[r²SCAN] Ti4ZnC2Bi (space group P-6m2): absorption of a small sphere in water (400 to 700 nm) = 16 μm²/μm³, absorption of a small sphere in water (700 to 1350 nm) = 5.5 μm²/μm³
[r2SCAN+rVV10] SrPdBi2 (space group Cmcm, no. 63): absorption of a small sphere in water (400 to 700 nm) = 21 μm²/μm³, absorption of a small sphere in water (700 to 1350 nm) = 7.4 μm²/μm³
[r2SCAN+rVV10] EuTc2O8 (space group P-3m1, no. 164): absorption of a small sphere in water (400 to 700 nm) = 2.5 μm²/μm³, absorption of a small sphere in water (700 to 1350 nm) = 5.2 μm²/μm³
[r²SCAN] Mg3Zr2Pt2 (space group R-3m, no. 166): absorption of a small sphere in water (400 to 700 nm) = 17 μm²/μm³, absorption of a small sphere in water (700 to 1350 nm) = 6.5 μm²/μm³
[r²SCAN] PdPtCuGa (space group Pmmm, no. 47): absorption of a small sphere in water (400 to 700 nm) = 16 μm²/μm³, absorption of a small sphere in water (700 to 1350 nm) = 3.9 μm²/μm³
[r2SCAN+rVV10] In3Se4 (space group C2/m, no. 12): absorption of a small sphere in water (400 to 700 nm) = 8.7 μm²/μm³, absorption of a small sphere in water (700 to 1350 nm) = 6.2 μm²/μm³
[r²SCAN] Ca2In3Ga (space group Pmm2, no. 25): absorption of a small sphere in water (400 to 700 nm) = 22 μm²/μm³, absorption of a small sphere in water (700 to 1350 nm) = 4.7 μm²/μm³
[r²SCAN] Sc4CuAl3 (space group P4/mmm, no. 123): absorption of a small sphere in water (400 to 700 nm) = 16 μm²/μm³, absorption of a small sphere in water (700 to 1350 nm) = 5.1 μm²/μm³
[r²SCAN] TiRhIrZn (space group F-43m, no. 216): absorption of a small sphere in water (400 to 700 nm) = 9.4 μm²/μm³, absorption of a small sphere in water (700 to 1350 nm) = 3.5 μm²/μm³
[r²SCAN] Ni3Cu (space group I4/mmm): absorption of a small sphere in water (400 to 700 nm) = 17 μm²/μm³, absorption of a small sphere in water (700 to 1350 nm) = 3.5 μm²/μm³
[r²SCAN] TiTaB4 (space group Immm): absorption of a small sphere in water (400 to 700 nm) = 18 μm²/μm³, absorption of a small sphere in water (700 to 1350 nm) = 5.2 μm²/μm³
[r²SCAN] SrScCu10 (space group Pmmm, no. 47): absorption of a small sphere in water (400 to 700 nm) = 25 μm²/μm³, absorption of a small sphere in water (700 to 1350 nm) = 3.9 μm²/μm³